Ir1 Mo1 (10-10) surface in R-3m, 4.7 Å film by revPBE -> calculated E_g 0.0 eV [observed: bulk Ir1 Mo1 (Pmma): band gap = 0 eV (a metal, no gap)]
KLiTaNbO6 in F-43m by DFT (PBEsol) -> average electron effective mass 0.39 m_0
HfTiO4 in P21/c, (001) surface, 7.8 Å film by DFT (PBE) -> calculated min. direct gap 2.414 eV
Ni2GeSi in P21, (001) surface, 9.2 Å film by r2SCAN+rVV10 -> density of states within about 0.2 eV of the Fermi energy 0.292 states/eV per atom
ordered Si0.5Ge0.5O2 in I4_1md by DFT (PBEsol) -> relative permittivity ε_r (electronic contribution, averaged over directions) 3.873, polarization-averaged long-wavelength refractive index 1.968, birefringence Δn (n_e − n_o) 0.069
ordered CdSe0.25S0.75 in P-43m by DFT (PBEsol) -> mass per unit volume 5.059 g/cm3, nearest-neighbor distance averaged over all atoms 2.544 angstrom, lattice parameter a 5.897 angstrom, mean S–neighbor distance (4 nearest neighbors) 2.534 angstrom, mean Se–neighbor distance (4 nearest neighbors) 2.615 angstrom
fluorite-type PtAl2 in Fm-3m, substitutional Ga on the Al site (Ga(Al)), 1 in 16 by DFT (PBE) -> ΔE_sub 0.4 eV
C3 Nb1 Ta1 Ti1 in Imm2 by rev-vdW-DF2 -> density of states within about 0.2 eV of the Fermi energy 0.326 states/eV per atom